Computed values

Q: What does DFT-r2SCAN give for an O atom (bonded to 2 In and 1 Ga; 2.98 Å from the defect) at interstitial H (charge -1; as H on metal; nearest metals Zn at 1.8 Å, In at 1.9 Å, In at 2.8 Å, Ga at 2.8 Å and In at 3.1 Å) in InGaZnO4 in a low-density amorphous state at 5.24 g/cm³ (remark: such values missed their lab check; a learned potential made the glass; usually not the lowest form at this charge)?
A: The NQCC C_Q for ¹⁷O is 4.66 MHz and the quadrupole asymmetry parameter η is 0.66.

Task: estimate the transition-state theory on rev-vdW-DF2//r2SCAN+rVV10 result for the reaction O-H* + Ru(PhEt)(Et-chd) → O-Ru(PhEt)(Et-chd·H)* (Ru(PhEt)(Et-chd) = (1-ethyl-1,4-cyclohexadiene)(ethylbenzene)ruthenium) at a full inhibitor layer of butylphosphonic acid (bound by BuPO3H2 + OH* → PC4H10O3* + H2O; 3.4 per nm²), less one molecule per cell, on a-SiO2 (4.1 OH/nm²) (1.45 nm² cell, gas at 10 Pa) (remark: not checked against measurements; a spectator ligand has slipped on or left its metal; an unconfirmed saddle; one patch of a glass that a learned potential made; the product can fall back, so it assumes a further step that takes 1 s; the slab has a lower form; with estimated vibrations).
Answer: log10(net TOF / s⁻¹) at 150 °C, without competing reactions -31.3, log10(net TOF / s⁻¹) at 250 °C, without competing reactions -28.5 and log10(net TOF / s⁻¹) at 350 °C, without competing reactions -26.5